First-principles data

r²SCAN+rVV10 run on tetragonal YB4(100)/rhombohedral MoS2(0001) (remark: this method failed a lab check: work of separation) finished: ideal work of separation (W_sep) = 0.893 J m-2
r²SCAN+rVV10 run on hexagonal BN(0001)/tetragonal Ba4As2O(001) finished: ideal work of separation (W_sep) = 0.328 J m-2, shortest nearest-neighbor distance across the interface = 3.24 Å, interfacial dipole energy = -0.340 eV
r²SCAN+rVV10 run on cubic LaPd3(110)/TiO2(101) [I41/amd] (remark: this method failed a lab check: work of separation) finished: ideal work of separation (W_sep) = 1.43 J m-2
r²SCAN+rVV10 run on rhombohedral Bi4Te3(10-11)/rhombohedral NaYS2(10-14) finished: ideal work of separation (W_sep) = 0.337 J m-2, shortest nearest-neighbor distance across the interface = 2.91 Å, interfacial dipole energy = 0.749 eV